Computed values

| crystal | space group | system | functional | cubic anharmonicity of the forces at classical thermal amplitudes as a percentage of the harmonic term | percentage share of four-phonon interactions in the scattering of heat-conducting phonons | percent of lattice heat conduction due to interband phonon tunneling |
|---|---|---|---|---|---|---|
| AuAlSe2 | Ibam | 600 K | r²SCAN+rVV10 | 27 | 24 | 5 |
| Na14Mn2O9 | P-3 | 300 K | r²SCAN+U | 22 | 5 | 17 |
| LaMoO4 | Cmcm | 300 K | r²SCAN+U | 16 | 6 | 7 |
| Ba2AlGeP | P2_1/m | 300 K | r²SCAN+rVV10 | 20 | 11 | 3 |